Computed values

* CrV2O4 (#141): r²SCAN largest site-resolved magnetic moment 2.95 μ_B, μ_0M_s 1.28 T, abs((N_↑ − N_↓)/(N_↑ + N_↓)) at EF 100 %, lowest energy among non-FM spin configurations, referenced to FM 10 meV per magnetic atom
* LaCeRu4 (#216): r²SCAN magnetic moment 0.0 μ_B/atom
* LiEuSb (#62): r²SCAN V/N 26 Å^3/atom
* Cs4Mn3V4O15 (#12): r²SCAN+U magnetic moment 0.0 μ_B/atom
* FrAt (francium astatide) (#221): r²SCAN+rVV10 V/N 52 Å^3/atom
* YSb3Se6 (#160): r²SCAN+D4 magnetic moment 0.0 μ_B/atom
* CsCdP (#194): r²SCAN density 4.66 g/cm³, cohesive energy 2.17 eV atom⁻¹
* FeSc4Al3O12 (#187): HSE density 4.00 g/cm³
* Co (cobalt metal) (#194): GGA-PBE magnetic moment 1.6 μ_B/atom [experimental value: Co (hexagonal): saturation moment per atom 1.715 μB (saturation moment at 0 K)]
* NaBaNbO4 (P-3m1): GGA-PBE density 4.26 g/cm³, energy above the convex hull of competing phases 101 meV atom⁻¹, cohesive energy 5.76 eV atom⁻¹
* LuMn2P2 (#139): r²SCAN formation energy from the elements -0.9 eV atom⁻¹
* KZnP (#194): r²SCAN+rVV10 theoretical band gap 1.4 eV
* Cr3Re2 (#139): GGA-PBE density 13.55 g/cm³, energy above the convex hull of competing phases 51 meV atom⁻¹, cohesive energy 5.56 eV atom⁻¹, DOS(EF) 0.99 per eV per atom
* sinoite (disilicon dinitride oxide): r²SCAN theoretical smallest direct gap 5.21 eV
* BaCo4SnO7 (#82): r²SCAN+U theoretical smallest direct gap 1.42 eV
* 6H-plumbous iodide: HSE theoretical band gap 2.9 eV [experimental value: PbI2 (P-3m1): band gap 2.6 eV (300 K)]